Within HSE06-D3(BJ)//r2SCAN+rVV10, the etch step (*Si)3Si• + CH3F(g) → (*Si)3SiF + CH3(g) (the dangling bond taking F from CH3F) on Si(111) with a single hydrogen atom chemisorbed on each first-layer silicon atom (simulation box with 1.15 nm² in-plane area) (remark: not checked against measurements) is found to have a pre-reaction adsorption energy (negative = favorable) of -0.14 eV, an energy of reaction for infinitely separated reactants and products of -0.79 eV, an energy change on forming the adsorbed products from the separated reactants of -0.92 eV and an E_des of the gaseous product of 0.13 eV.